First-principles data

crystal  symmetry  system  theory  remark  result
Ru3Ir  Pmm2  -  DFT-LDA  doubtful  mean Fermi velocity 5.576 10⁵ m/s
PtAg₆CuAl₈  #47  in the unit cell of PtNi₆CuAl₈  DFT-LDA  -  mean distance to the nearest neighbour 2.464 Å; mean distance from the Ag site to its 8 nearest neighbours 2.515 Å